{"compound": "Cu2InAlO4", "space_group": "C2/m", "system": "+1% biaxial strain in the (010) plane", "method": "DFT (PBEsol)", "remark": "doubtful", "hole mass (harmonic mean over directions) [m_e]": 3.211}
{"compound": "B1 lithium chloride", "system": "+2% biaxial strain in the (001) plane, other dimensions held", "method": "DFT (PBEsol)", "remark": "doubtful", "hole mass (harmonic mean over directions) [m_e]": 1.130}
{"compound": "trigonal ordered Ga0.5Al0.5P", "space_group": "P3m1", "system": "+1% uniaxial strain along [0001], other dimensions held", "method": "r2SCAN meta-GGA", "hole mass (harmonic mean over directions) [m_e]": 0.335, "energy relative to the unstrained cell [meV/atom]": 1.223, "uniaxial stress, positive in tension [GPa]": 1.899}
{"compound": "rhombohedral ordered In0.25Al0.75As", "space_group": "R3m", "system": "+1.6% biaxial strain in the (0001) plane, other dimensions held", "method": "DFT (PBE)", "hole mass (harmonic mean over directions) [m_e]": 0.157, "energy relative to the unstrained cell [meV/atom]": 5.809, "mean in-plane stress, positive in tension [GPa]": 2.268}
{"compound": "orthorhombic ordered MgS0.8Se0.2", "space_group": "Imm2", "method": "TPSS", "hole mass (harmonic mean over directions) [m_e]": 0.814}
{"compound": "orthorhombic AgAuCsCl3", "space_group": "Ama2", "system": "+3.6% biaxial strain in the (001) plane, other dimensions held", "method": "DFT (PBE)", "hole mass (harmonic mean over directions) [m_e]": 3.895, "energy relative to the unstrained cell [meV/atom]": 2.819, "mean in-plane stress, positive in tension [GPa]": 0.321}
{"compound": "Tl6TeO6", "space_group": "R-3", "system": "+1.5% uniaxial strain along [1-100]", "method": "DFT (PBE)", "hole mass (harmonic mean over directions) [m_e]": 0.974, "energy relative to the unstrained cell [meV/atom]": 0.130, "uniaxial stress, positive in tension [GPa]": 0.153}
{"compound": "CaCO3", "space_group": "Pnma", "method": "r2SCAN meta-GGA", "remark": "doubtful", "hole mass (harmonic mean over directions) [m_e]": 2.765}
{"compound": "InGaSe2", "space_group": "P-3m1", "system": "-1.2% biaxial strain in the (0001) plane", "method": "PBE+D3(BJ)", "hole mass (harmonic mean over directions) [m_e]": 0.191, "energy relative to the unstrained cell [meV/atom]": 2.373, "mean in-plane stress, positive in tension [GPa]": -1.135}
{"compound": "rhombohedral lutetium scandium oxide", "space_group": "R3m", "method": "DFT (PBE)", "hole mass (harmonic mean over directions) [m_e]": 0.898}
{"compound": "ScYAl2O6", "space_group": "P-3m1", "system": "-3% biaxial strain in the (0001) plane", "method": "GLLB-SC", "hole mass (harmonic mean over directions) [m_e]": 1.558}
{"compound": "beta-BiI", "space_group": "C2/m", "system": "+3.6% biaxial strain in the (100) plane", "method": "r2SCAN meta-GGA", "hole mass (harmonic mean over directions) [m_e]": 0.355}
{"compound": "monoclinic AlScGaInO6", "space_group": "Cm", "system": "-1.2% biaxial strain in the (001) plane", "method": "DFT (PBE)", "hole mass (harmonic mean over directions) [m_e]": 2.676}
{"compound": "HgSnSe2", "system": "freestanding sheet", "method": "SCAN", "hole mass (harmonic mean over directions) [m_e]": 0.764}
{"compound": "triclinic SbAsV2O8", "space_group": "P1", "method": "DFT (PBEsol)", "remark": "doubtful", "hole mass (harmonic mean over directions) [m_e]": 1.512}
{"compound": "tetragonal NbTaO5", "space_group": "I4mm", "system": "at 8 GPa", "method": "GLLB-SC", "remark": "doubtful", "hole mass (harmonic mean over directions) [m_e]": 1.482}
{"compound": "monoclinic TaSbO5", "space_group": "P2/m", "method": "DFT (PBEsol)", "hole mass (harmonic mean over directions) [m_e]": 1.589}
{"compound": "trigonal lithium aluminum disulfide", "space_group": "P3m1", "method": "DFT (PBEsol)", "remark": "doubtful", "hole mass (harmonic mean over directions) [m_e]": 0.921}
{"compound": "monoclinic NbTaSc2O8", "space_group": "P2", "system": "+6.75% shear strain between [010] and [100]", "method": "DFT (PBE)", "remark": "doubtful", "hole mass (harmonic mean over directions) [m_e]": 3.612}
{"compound": "hexagonal Sr3SeTe2", "space_group": "P-6m2", "method": "PBEsol+D3(BJ)", "hole mass (harmonic mean over directions) [m_e]": 0.517}
{"compound": "monoclinic manganese diiodide", "space_group": "C2/m", "system": "+1.2% uniaxial strain along [010]", "method": "mBJ", "hole mass (harmonic mean over directions) [m_e]": 0.849, "largest spin moment on one atom [μB]": 4.441, "expt.": "unstrained MnI2 (hexagonal, P-3m1): ordered moment 4.6 μB (for Mn, neutron diffraction)"}
{"compound": "orthorhombic Zr2MgO5", "space_group": "Cmcm", "method": "GLLB-SC", "remark": "doubtful", "hole mass (harmonic mean over directions) [m_e]": 1.354}
{"compound": "Cr2GeO4F2", "space_group": "Pnma", "system": "on the lattice of V2GeO4F2", "method": "DFT (PBEsol)", "remark": "doubtful", "hole mass (harmonic mean over directions) [m_e]": 5.030}
{"compound": "monoclinic Al2Ga3YN6", "space_group": "Cm", "method": "PBE+D2", "hole mass (harmonic mean over directions) [m_e]": 1.191}